compound; functional; remark; result
CoGa on InGaAs2(110); DFT (r2SCAN); -; interfacial energy 1.00 J m-2
cubic Ir(111) grown on bcc Ta(111); r2SCAN+rVV10; -; "work of interfacial separation 5.45 J m-2; shortest distance across the interface 2.48 angstrom; Φ(Ir) − Φ(Ta) 1.69 eV"
rhombohedral YOF(01-12) grown on bcc W(111); r2SCAN+rVV10; this method missed its lab check; "bulk-crystal DC dielectric constant of the film material in the thickness direction 12.1; bulk high-frequency dielectric constant of the film material along the film normal 3.31"
Fdd2 Ag2O3(110) on Fm-3m PbS(111); r2SCAN+rVV10; -; "work of interfacial separation 1.60 J m-2; shortest distance across the interface 2.26 angstrom; interfacial dipole shift 2.41 eV"
fcc Al(111) grown on δ-Ni2Si(100); r2SCAN+rVV10; -; "work of interfacial separation 3.56 J m-2; shortest distance across the interface 2.30 angstrom; Φ(Al) − Φ(Ni2Si) -0.43 eV"
cubic CdSe(100) grown on tetragonal CdZnTe2(001) [zincblende (100)], coincidence cell 4; r2SCAN+rVV10; -; "work of separation (WoS) 1.60 J m-2; minimum film–substrate interatomic distance 2.50 angstrom; potential step due to the interface dipole 0.18 eV"
P6222 CrSi2(10-10) on Pa-3 PtAs2(110); r2SCAN+rVV10; -; shortest distance across the interface 2.38 angstrom
R-3c LaAlO3(01-12) on P-3m1 CaMg2As2(0001); r2SCAN+rVV10; -; shortest distance across the interface 1.93 angstrom